formula; symmetry; case; functional; remark; result
gaseous MoO2; -; name: molybdenum dioxide; binary-encounter-Bethe (BEB) theory on Hartree-Fock orbitals with an ωB97M-V threshold; not checked against measurements; "electron-impact ionisation rate coefficient for Maxwellian electrons at kT = 2 eV 1.8e-16 m³/s; electron-impact ionisation rate coefficient for Maxwellian electrons at kT = 3 eV 1.4e-15 m³/s; electron-impact ionisation rate coefficient for Maxwellian electrons at kT = 5 eV 8.9e-15 m³/s"
aqueous half-reaction [TeOF2(OH)3]⁻ + 2 H⁺ + 2 e⁻ ⇌ [TeF2(OH)3]⁻ + H2O; -; -; ωB97M-V/SMD//B3LYP-D4 with 12 explicit outer waters plus a DLPNO-CCSD(T) correction found without them; the method's mean absolute error on like measurements is 0.08 V; standard potential E° vs. SHE 1.00 V
(0001)-oriented wurtzite Al0.67Sc0.33N sandwiched between bottom Pt(111) and top Au(111) in short circuit; -; 8 cation planes thick, ordered alloy with zigzag chains of the rarer cation, fcc Pt and fcc Au strained to fit the film, abrupt single-domain model, at the bottom electrode; TASK on r2SCAN+rVV10 geometries; "the same calculation in r2SCAN+rVV10 missed its lab check; includes any change in the interface's bonding"; change in electron barrier height on polarisation reversal (pointing away from the electrode minus towards it) -0.39 eV
added carbon atom in amorphous WN; -; in one cell, at the highest saddle of the easiest endless path, with nearby atoms W 1.92, N 1.94, W 1.98, W 2.14 Å away, without zero-point energy; r²SCAN; "not checked against measurements; a cell of the glass isn't fully settled; the settled glass's own saddles weren't calculated, which makes the barrier unsure; for H in metallic glasses such barriers are mostly above the measured ones; a learned potential made the glass"; permeation activation energy per atom relative to diamond 3.32 eV
dissociation of Mo(NH3)Br* into MoBr* and NH3* on Mo/N-terminated β-Mo2N(001); -; -; rev-vdW-DF2; -; "length of the breaking Mo-N bond in the transition state 2.48 Å; TS imaginary mode frequency with a frozen slab (absolute value) 106 cm-1; Q_ads^TS (Bader, net) -0.05 e; ZPE correction to the forward barrier -0.03 eV"
aqueous conversion of [Ce(C6H5O7)(OH)(H2O)4]⁻ (dodecahedral, doublet, ligand bound by 1 alcohol OH and 2 carboxyl O, protonated at coordinated alcohol O) to [Ce(C6H5O7)(OH)(H2O)3]⁻ (capped trigonal prismatic, doublet, ligand bound by 1 alcohol OH and 2 carboxyl O, protonated at coordinated alcohol O); -; "balanced by liquid water; ligand, in any protonation state: citrate"; ωB97M-V/SMD//B3LYP-D4 with 12 explicit outer waters and a learned potential's vibrations; "not checked against measurements; unsure by about 10 kJ/mol"; standard-state Gibbs free energy change (25 °C) 28.0 kJ/mol
the reaction Hf(NH3)Br3* → HfBr3* + NH3* on Hf/N-terminated HfN(100); -; -; r2SCAN+rVV10//rev-vdW-DF2; this method puts whole depositions too far uphill; Δ_rE for separately adsorbed species 0.04 eV
amorphous multicomponent oxide with In, Ga and Zn cations in a mole ratio of 2:3:1; -; "O atom (bonded to 1 In, 1 Ga and 1 Zn; to 1 In, 2 Ga and 1 Zn without the defect; 3.37 Å from the defect) at an O vacancy holding one H (charge +1; as H on metal; the missing O was bonded to 2 In and 2 Ga; nearest metals Ga at 1.9 Å, Ga at 2.2 Å, In at 2.4 Å, In at 2.4 Å and Zn at 3.5 Å)"; r²SCAN; "not checked against measurements; a learned potential made the glass; without the cell's charged background, about 0.2 eV higher per unit of positive charge; with the core hole its sign may differ"; "initial-state contribution to the O 1s binding energy shift from the average over O atoms in the defect-free film 0.48 eV; O 1s binding energy shift in the initial-state approximation, relative to the same atom without the defect 0.21 eV"
shorted MIM capacitor with a wurtzite ZnO(0001) dielectric and Ta(110) electrodes; -; 8 cation planes thick, bcc Ta strained to fit the film, single domain; r2SCAN+rVV10; "not checked against measurements; an electrode reconstructed; an interface reacted; a band edge is near the Fermi level in r2SCAN+rVV10, so carriers may spill into the film"; "zero-field surface-normal polarization of the local structure at mid-thickness (layered hexagonal P6₃/mmc phase taken as P = 0) 87.2 μC/cm2; displacement field D in the middle of the film 88.7 μC/cm2"
amorphous phase of La2Si2O7; -; reaction La-O + HBr → La-Br + H-O of one molecule with one La-O bond, lowest found in a search over such bonds; rev-vdW-DF2 on r2SCAN+rVV10 geometries; "the same calculation in r2SCAN+rVV10 missed its lab check on reaction energies; a learned potential made the glass; the search is unsure in glasses with a metal; the attacked bond doesn't fully break"; ΔE_rxn (vs. free molecule + empty glass, negative = favourable) -1.71 eV
clean anatase TiO2(001); -; etch step NF3(g) → 2 F (each on 1 Ti) + NF (on 1 O), with the surface's Ti-O and Ti-O parted (NF3 breaking its N-F bond), 1.28 nm² cell; ωB97M-V//r2SCAN+rVV10; "not checked against measurements; the surface is metastable, as it has a lower form"; "reactant adsorption energy before reaction (negative means binding) -0.35 eV; reaction energy ΔE_r from the isolated reactants to the product -4.96 eV"
Y-substituted Pbca HfO2 (antipolar orthorhombic), Y/(all cations) = 12.5%, compensating O vacancy site fraction = 3.12%; -; clamped to the polar phase's (111) plane at 0% biaxial strain, in its own lowest orientation, one quasi-random Hf28Y4O62 cell; r²SCAN; not checked against measurements; energy relative to the polar o-phase (Pca2_1) film -4.6 meV per formula unit
Co(0001) (clean surface); -; "surface Co atom (bonded to H and 9 Co, and to Si of the adsorbate; 0.1 Å above the adsorbate-free surface's top heavy atom; one of 3 alike) beside the adsorbed product of the step SiH3* → SiH2* + H* (earlier: SiH4 dissociates at its bond to H), coverage 1.19 per nm²"; r2SCAN ΔSCF on r2SCAN+rVV10 geometries; "its lab check passed, but had no case like this; the product may have lower forms; about the mean of a spin-split line"; "Co 2p3/2 binding energy shift relative to the substrate peak 0.01 eV; ΔBE_initial(Co 2p3/2) vs. substrate peak -0.07 eV; final-state contribution to the Co 2p3/2 core-level shift relative to the substrate peak 0.08 eV"
α-cristobalite SiO2(101) with 4.9 single silanols per nm²; -; "O atom (in C4H10InO3; bonded to O and In; accepting an H bond from O) of the adsorbed product of the step O-InEt2* + O3 → O-InEt(OOOEt)* (earlier: InEt3 binds at O-H and loses Et as C2H6), coverage 0.61 per nm²"; PBEsol ΔSCF on r2SCAN+rVV10 geometries; "its lab check passed, but had no case like this; the product may have lower forms"; "O 1s BE (vs. E_vac of the adsorbate-free surface, one-point calibration to experiment) 537.83 eV; O 1s binding energy shift relative to the substrate peak -0.11 eV"
zinc-blende GaP; F-43m; N on P's site next to S on P's site, charge +1, atom: Ga with 1 N at 2.02 Å, 2 P at 2.37 Å and 1 S at 2.52 Å, 2.0 Å from the defect; r2SCAN ΔSCF; "such values missed their lab check, which had only other elements; one k-point can split like atoms by about 0.3 eV"; "ΔE_B(Ga 2p) relative to the perfect crystal 0.93 eV; Ga 2p initial-state CLS vs. defect-free bulk 0.73 eV; final-state contribution to the Ga 2p core-level shift relative to the perfect crystal 0.20 eV"
clean Si(100)-p(2×2) with buckled dimers; -; C atom (bonded to 3 H and C) of intact adsorbed Pt(MeCp)Me3, coverage 0.85 per nm²; r2SCAN ΔSCF on r2SCAN+rVV10 geometries; "not checked against measurements; partly dissociated, with a bond stretched by over 18%; at best metastable, as a reacted form is lower"; initial-state part of the C 1s shift (relative to C bonded to 3 H and C in gaseous Pt(MeCp)Me3) 0.50 eV